According to r²SCAN on r²SCAN+rVV10 geometries, a Cl atom (bonded to Si; accepting an H bond from O; one of 2 alike) of intact adsorbed SiCl2 on (0001)-oriented α-Al$_2$O$_3$ with its surface hydroxylated to 15.3 bridging OH per nm² (surface concentration Γ = 0.73 nm⁻²) has a net Bader charge of the chlorine atom in the ground state of -0.77 e, a Bader charge of Cl with the core hole (hole charge included) of -0.01 e and an adsorbate's uptake of Bader electrons in response to core ionisation (overstates the charge transfer) of 0.15.